First-principles data

| formula | space group | method | volume per atom [Å³/atom] |
|---|---|---|---|
| WAlC2 | P3m1, trigonal | LAK | 12.8 |
| ordered Mg0.6Hg0.4Te | R3m, rhombohedral | PET-MAD-S 1.6 (machine-learned potential) | 34.5 |